## (001)-oriented VSi2O6 surface (C2/c), 5.0 Å film
r²SCAN results
net magnetic moment μ: 0.11 μB per atom

## (11-20)-oriented Mn4AlC2As surface (P-6m2), 7.3 Å film
r²SCAN results
net magnetic moment μ: 1.34 μB per atom

## GdCuO2 (R-3m)
PBEsol+SOC results
net magnetic moment μ: 1.74 μB per atom

## γ′-TiCo3
r²SCAN results
remark: doubtful
net magnetic moment μ: 0.70 μB per atom

## CeRuSiH (P4/nmm), (100) surface, 8.3 Å film
PBEsol+SOC results
net magnetic moment μ: 0.06 μB per atom

## FeCoNi3 (Cm)
r²SCAN+rVV10 results
net magnetic moment μ: 1.38 μB per atom

## Rh4Ni5, film with its surfaces parallel to the (100) planes, about 8 Å thick ({110} on the underlying cubic axes)
HSE06 results
net magnetic moment μ: 1.07 μB per atom

## Co2Ge (Pnma), (100) surface, 7.4 Å film
HISS results
net magnetic moment μ: 1.18 μB per atom